otherwise H-covered Si(111), reaction Ge2H6(g) → Ge2H5* + H* (dissociative adsorption) at two neighbouring top atoms (bare Si and bare Si), 1.15 nm² cell
functional: r²SCAN+rVV10
remark: not checked against measurements
adsorption energy before reaction (negative if bound): -0.36 eV
reaction energy (from the separated reactants to the product): -2.75 eV

SiO2(101) (α-cristobalite) with 4.9 F nm⁻², ligand transfer F* + SOCl2 → Cl* + SOFCl, which hands Cl to a top Si atom (originally bonded to 3 O and 1 F), lateral cell area of 1.63 nm²
functional: ωB97M-V//r²SCAN+rVV10
remark: not checked against measurements
adsorption energy before reaction (negative if bound): -0.36 eV
reaction energy (from the separated reactants to the separated products): 0.34 eV
reaction energy (from the separated reactants to the adsorbed products, before desorption): 0.15 eV
desorption energy of the gaseous product: 0.19 eV